First-principles data

interstitial F in a stack of amorphous HfO2 and amorphous SiO2 between TiN(001) electrodes with 1.7 more O per nm², 1.8 Å from the electrode's outer plane at interface 1 (with the amorphous HfO2), 8.6×10¹³ per cm² by DFT (r2SCAN) (remark: one site in one model; includes a wider rearrangement of the stack; not checked against measurements) => defect formation energy for electrons exchanged with the electrode Fermi level, with respect to F2 molecules -3.50 eV
a-Si3N4 with 4.3 NH2 sites/nm² and 4.3 NH sites/nm², band of the rock of NH2 bonded to Si (the lower in wavenumber of 2 such; 4 modes per cell), lateral cell size 1.2 nm² by DFT-PBEsol (remark: such values missed their lab check in r2SCAN+rVV10; one small patch, and a learned potential made the glass) => harmonic band position averaged over modes with intensities as weights 858 cm-1
NiSi(111) surface reaction SiH2N(C(CH3)(NCH(CH3)2))(CH(CH3)2) → iPr-amd + SiH2 (Ni/Si termination, all species adsorbed), iPr-amd: N,N'-diisopropylacetamidinate by harmonic transition-state theory on RPBE//rev-vdW-DF2 => 200 °C forward rate constant, log10(k/s⁻¹) 3.4, 300 °C forward rate constant, log10(k/s⁻¹) 5.0, 400 °C forward rate constant, log10(k/s⁻¹) 6.1, log₁₀(k_−1/s⁻¹), reverse step, per site with θ = 1 for each reacting adsorbate, T = 300 °C 2.8
single F atom on a pristine freestanding h-BN monolayer by HSE06-D3(BJ) on r²SCAN+rVV10 geometries (remark: r2SCAN+rVV10 missed the one such barrier measured; bonds of the sheet break open; partly strain, at r2SCAN+rVV10's lattice constant) => saddle-point energy for passage through the sheet relative to the isolated atom 4.11 eV, energy relative to ½ F2 (at the transition state for passing through) 4.87 eV
isolated neutral Ar–Y atom pair, b = 0 trajectory on the lowest electronic state found, as a function of relative translational energy by scalar-relativistic CCSD(T) (remark: not checked against measurements) => minimum interatomic separation R_min in a collision at 1000 eV 0.547 Å, minimum interatomic separation R_min in a collision at 3000 eV 0.374 Å
W(110) (clean surface), ordered monolayer of the phosphonic acid C10H6F17O3P (R-PO(OH)2 → RPO3H* + ½ H2, R = 1H,1H,2H,2H-perfluorodecyl) by optB88-vdW on rev-vdW-DF2 geometries (remark: not checked against measurements; a small difference, which magnifies errors) => reaction energy ΔEr per molecule inserted into the monolayer (from 2.36 to 2.83 molecules/nm², negative if downhill) -3.3 eV, reaction energy ΔEr per molecule inserted into the monolayer (from 2.83 to 3.54 molecules/nm², negative if downhill) -4.9 eV
amorphous HfO2 with 6.7 OH per nm², reaction O-H* + HfCp2Cl2 → O-Hf(C5H5)Cl2* + CpH (HfCp2Cl2 = dichlorobis(cyclopentadienyl)hafnium) at a full inhibitor layer of acetic acid (bound by AcOH + OH* → C2H3O2* + H2O; 6.7 per nm²), less one molecule per cell,, 1.19 nm² cell by r²SCAN+rVV10 (remark: not checked against measurements; a surface atom is drawn up, over an unknown barrier; from a constrained structure, not a true saddle; one patch of a glass that a learned potential made; the true top may be higher) => ΔE‡ relative to the separated reactants 0.74 eV, activation barrier from the adsorbed state 1.50 eV, ETS(inhibited) − ETS(uninhibited), each at its best site 1.44 eV
melt-quenched amorphous InGaZnO4 (quench rate 3 K/ps), In atom (bonded to 6 O; 3.40 Å from the defect) at an O vacancy holding one H (charge -1; as H on metal; the missing O was bonded to 3 Ga; nearest metals Ga at 1.9 Å, Ga at 2.4 Å, Ga at 2.5 Å, Ga at 2.7 Å and Zn at 3.4 Å) by HSE06 on r²SCAN geometries (remark: such values missed their lab check, which had only other elements; a learned potential made the glass; it may ionize in a larger cell; metals trap two of the electrons, and in HSE06 such forms are almost never as stable as charge +1) => ¹¹⁵In nuclear quadrupole coupling constant (C_Q) -227 MHz
V_O containing one H in amorphous In_1Ga_1Zn_4O_x by DFT (r2SCAN) (remark: a learned potential made the glass; not checked against measurements; leaves out levels buried in the valence band; some of its traps are shallow in r2SCAN, and may ionise in a larger cell) => standard deviation across sites of the occupied Kohn–Sham defect state energy, in the -1 charge state 0.31 eV
Ga2O3 with an amorphous structure, Ga atom (neighbours O at 1.83, 1.84 and 1.87 Å; H at 1.57 Å; nearest metal Ga at 2.87 Å; 1.57 Å from the defect) at interstitial H (charge -1; as H on metal; nearest metals Ga at 1.6 Å, Ga at 1.9 Å, Ga at 2.8 Å, Ga at 2.9 Å and Ga at 2.9 Å) by r²SCAN ΔSCF (remark: not checked against measurements; a learned potential made the glass; usually not the lowest form at this charge; without the cell's charged background, about 0.2 eV higher per unit of positive charge) => gallium 2p core-level binding energy minus its mean value in the film without defects -0.11 eV
otherwise clean Si(001)-(2×1) with all first-layer atoms being Ge, reaction SnH2* → Sn* + H2(g) (elimination from an adsorbed fragment; the group's H leaves with one of its own H atoms) bridging neighbouring atoms of two dimers in one row (Ge and Ge), 2.36 nm² slab cell by rev-vdW-DF2//r²SCAN+rVV10 (remark: not checked against measurements; the surface rearranged as it relaxed) => barrier height with respect to the start of the path 0.79 eV, barrier for the back reaction of the adsorbed products 1.10 eV
rutile TiO2 with 1 Ti replaced by Al and 1 by V in a supercell of 16 formula units, lowest-energy config. found, zero-stress cell, s.g. Cm, ideal-rutile axes a ≤ b, monodomain, const. strain, 0 K by DFT-PBEsol (remark: the same calculation in r2SCAN+rVV10 missed its lab check; the cell is polar, so this may be a frozen ferroelectric's response; undoped rutile TiO2 comes out much too soft) => smallest eigenvalue of the static dielectric tensor 139, intermediate principal value of the static permittivity tensor 219, largest eigenvalue of the static dielectric tensor 301
a-InGaO (In:Ga = 1:1), Ga atom (bonded to 4 O at 1.83 to 1.88 Å) (the lower in coupling of 2 such), quenched structure 4, no defects by DFT (r2SCAN) (remark: such values missed their lab check; a learned potential made the glass) => C_Q(⁷¹Ga) -12.1 MHz, electric field gradient asymmetry parameter 0.41
gaseous SiOF⁻, singlet, anion of: fluorooxosilicon by ωB97X-D3(BJ) => zero point energy (ZPE) 0.133 eV
an O vacancy in amorphous Ga-Zn oxide (Ga:Zn = 1:1), Fermi level at the conduction band minimum, against ½O2 by DFT (r2SCAN) (remark: a learned potential made the glass; not checked against measurements) => standard deviation over samples of the lowest formation energy plus long-range migration barrier, charge +2 0.17 eV
Ir(111) with 3.9×10¹⁴ cm⁻² O adsorbed on the terrace, etch step *IrO + *O → IrO2(g) (the Ir is an adatom, and takes O from the terrace), lateral cell area of 1.02 nm² by rev-vdW-DF2//r²SCAN+rVV10 (remark: not checked against measurements; a higher saddle may lie on the way) => forward activation energy 0.73 eV, ETS − E_products(ads) 0.46 eV